DFT results

When La on Hf's site next to interstitial H in HfZrO4 in Pc (polar orthorhombic phase, Hf and Zr in alternate (001) planes, charge +1, spin 1/2, about C1 symmetry, nucleus: Hf with 7 O at 2.03 to 2.25 Å, 2.09 Å from the atom with the most spin) is calculated with HSE06 (remark: a lower, rearranged state exists; the isotropic part lacks core polarization), the principal ¹⁷⁷Hf hyperfine value (smallest in size) is -23.7 MHz, the principal ¹⁷⁷Hf hyperfine value (middle in size) is -25.3 MHz and the principal ¹⁷⁷Hf hyperfine value (largest in size) is -27.1 MHz.
When substitutional carbon on the silicon site paired with substitutional hafnium on the silicon site in beta-Si₃N₄ (charge +1, spin 1/2, about C1 symmetry, nucleus: Hf with 5 N at 1.99 to 2.78 Å, part of the defect, 3.22 Å from the atom with the most spin) is calculated with HSE06 (remark: the isotropic part lacks core polarization), the principal ¹⁷⁷Hf hyperfine value (smallest in size) is -5.65 MHz, the principal ¹⁷⁷Hf hyperfine value (middle in size) is -5.90 MHz and the principal ¹⁷⁷Hf hyperfine value (largest in size) is -7.00 MHz.
We ran HSE06 on substitutional strontium on the hafnium site paired with interstitial hydrogen in polar orthorhombic HfO₂ in Pca2₁ (charge 0, spin 1/2, about C1 symmetry, nucleus: Hf with 7 O at 2.01 to 2.26 Å, 2.08 Å from the atom with the most spin) (remark: this charge is never the stable one; the electron may be partly the host's own; the isotropic part lacks core polarization) and found that its principal ¹⁷⁷Hf hyperfine value (smallest in size) is -24.8 MHz, its principal ¹⁷⁷Hf hyperfine value (middle in size) is -26.1 MHz and its principal ¹⁷⁷Hf hyperfine value (largest in size) is -27.8 MHz.
When substitutional fluorine on the oxygen site paired with substitutional nitrogen on the oxygen site in hafnon (HfSiO₄) (charge -1, spin 1/2, about Cs symmetry, nucleus: Hf with 1 N at 2.08 Å, 6 O at 2.11 to 2.32 Å and 1 F at 2.29 Å, 3.37 Å from the atom with the most spin) is calculated with HSE06 (remark: this charge is never the stable one; the isotropic part lacks core polarization), the principal ¹⁷⁷Hf hyperfine value (smallest in size) is 29.4 MHz, the principal ¹⁷⁷Hf hyperfine value (middle in size) is 29.9 MHz and the principal ¹⁷⁷Hf hyperfine value (largest in size) is 34.4 MHz.